{"formula": "Ta2Ti", "sg": "I4/mmm", "xc": "r2SCAN meta-GGA", "calculated density [g/cm3]": 12.70, "energy above the lowest-energy combination of other phases [meV/atom]": 88, "electronic DOS g(E_F) [per eV per atom]": 1.49}
{"formula": "C5Ta5Zr", "sg": "Cm", "xc": "r2SCAN meta-GGA", "calculated density [g/cm3]": 12.96, "energy above the lowest-energy combination of other phases [meV/atom]": -4, "crystal binding energy relative to isolated atoms [eV atom⁻¹]": 8.38, "electronic DOS g(E_F) [per eV per atom]": 0.29}
{"formula": "Ba3CaO32P8Ti4", "sg": "C2/m", "case": "no spin", "xc": "r2SCAN+U", "calculated density [g/cm3]": 3.60}
{"formula": "CsMo3Te3", "sg": "P63/m", "xc": "r2SCAN+rVV10", "calculated density [g/cm3]": 6.52, "energy above the lowest-energy combination of other phases [meV/atom]": -47, "crystal binding energy relative to isolated atoms [eV atom⁻¹]": 4.36}
{"formula": "Ag2MgSr2", "sg": "C2/c", "xc": "r2SCAN meta-GGA", "calculated density [g/cm3]": 4.69, "energy above the lowest-energy combination of other phases [meV/atom]": 10, "crystal binding energy relative to isolated atoms [eV atom⁻¹]": 2.45, "electronic DOS g(E_F) [per eV per atom]": 0.54}
{"formula": "Ga15OsSi8Te8", "sg": "C2", "xc": "r2SCAN+rVV10", "calculated density [g/cm3]": 5.10, "energy above the lowest-energy combination of other phases [meV/atom]": 153, "crystal binding energy relative to isolated atoms [eV atom⁻¹]": 3.62, "electronic DOS g(E_F) [per eV per atom]": 0.07}
{"formula": "LaNi2Ga5", "sg": "Immm", "xc": "r2SCAN meta-GGA", "calculated density [g/cm3]": 7.47, "energy above the lowest-energy combination of other phases [meV/atom]": 8, "crystal binding energy relative to isolated atoms [eV atom⁻¹]": 3.99, "electronic DOS g(E_F) [per eV per atom]": 0.32}
{"formula": "AgSbTe", "sg": "Pnma", "xc": "r2SCAN+rVV10", "calculated density [g/cm3]": 6.07, "energy above the lowest-energy combination of other phases [meV/atom]": 64, "crystal binding energy relative to isolated atoms [eV atom⁻¹]": 2.84, "electronic DOS g(E_F) [per eV per atom]": 0.08}
{"formula": "CuSiTi", "sg": "Pnma", "xc": "r2SCAN meta-GGA", "calculated density [g/cm3]": 5.68, "energy above the lowest-energy combination of other phases [meV/atom]": -39, "crystal binding energy relative to isolated atoms [eV atom⁻¹]": 4.99, "electronic DOS g(E_F) [per eV per atom]": 0.56}
{"formula": "BeCa2O7Si2", "sg": "P-421m", "experiment": "density = 3.03 g/cm³ (gugiaite)", "xc": "r2SCAN+rVV10", "calculated density [g/cm3]": 3.15, "energy above the lowest-energy combination of other phases [meV/atom]": -18, "crystal binding energy relative to isolated atoms [eV atom⁻¹]": 6.43}
{"formula": "CdO", "sg": "Fm-3m", "experiment": "density = 8.15 g/cm³ (rock-salt), cohesive energy = 147.5 kcal/mol (atomization energy per formula unit)", "xc": "r2SCAN+rVV10", "calculated density [g/cm3]": 8.28, "crystal binding energy relative to isolated atoms [eV atom⁻¹]": 3.40}
{"formula": "F40GeMg7Sb8", "sg": "P1", "xc": "r2SCAN meta-GGA", "calculated density [g/cm3]": 4.16, "energy above the lowest-energy combination of other phases [meV/atom]": 59, "crystal binding energy relative to isolated atoms [eV atom⁻¹]": 4.20}
{"formula": "Ga9Ir3Sm2", "sg": "Cmcm", "xc": "r2SCAN meta-GGA", "calculated density [g/cm3]": 10.64, "energy above the lowest-energy combination of other phases [meV/atom]": -63, "electronic DOS g(E_F) [per eV per atom]": 0.26}
{"formula": "AgGa", "sg": "Pnma", "xc": "r2SCAN meta-GGA", "calculated density [g/cm3]": 8.44, "energy above the lowest-energy combination of other phases [meV/atom]": 75, "crystal binding energy relative to isolated atoms [eV atom⁻¹]": 2.79, "electronic DOS g(E_F) [per eV per atom]": 0.27}
{"formula": "SbSc2", "sg": "P4/nmm", "xc": "r2SCAN+rVV10", "calculated density [g/cm3]": 5.09, "energy above the lowest-energy combination of other phases [meV/atom]": -31, "crystal binding energy relative to isolated atoms [eV atom⁻¹]": 4.66, "electronic DOS g(E_F) [per eV per atom]": 0.62}
{"formula": "high-temperature clinoenstatite (MgO3Si)", "experiment": "MgO3Si (enstatite, Pbca): density = 3.19 g/cm³ (initial density before shock)", "xc": "r2SCAN meta-GGA", "calculated density [g/cm3]": 3.11, "energy above the lowest-energy combination of other phases [meV/atom]": 7, "crystal binding energy relative to isolated atoms [eV atom⁻¹]": 6.03}